{"formula": "C16H16N2O5Zn", "sg": "No. 2", "xc": "r2SCAN + spin-orbit coupling", "valence spin splitting [meV]": 0.00, "valence spin splitting coefficient α [eV Å]": 0.00, "conduction spin splitting [meV]": 0.00, "conduction spin splitting coefficient α [eV Å]": 0.00}
{"formula": "BiCaCs", "sg": "No. 129", "xc": "r2SCAN + spin-orbit coupling", "valence spin splitting [meV]": 0.00, "valence spin splitting coefficient α [eV Å]": 0.00, "conduction spin splitting [meV]": 0.00, "conduction spin splitting coefficient α [eV Å]": 0.00}
{"formula": "Pb4AtBr7", "sg": "No. 156", "xc": "r2SCAN + spin-orbit coupling", "valence spin splitting [meV]": 0.00, "conduction spin splitting [meV]": 0.00, "conduction spin splitting coefficient α [eV Å]": 0.08}
{"formula": "C14H30O22S2Zn", "sg": "P-1", "xc": "r2SCAN + spin-orbit coupling", "valence spin splitting [meV]": 0.00, "valence spin splitting coefficient α [eV Å]": 0.00, "conduction spin splitting [meV]": 0.00, "conduction spin splitting coefficient α [eV Å]": 0.00}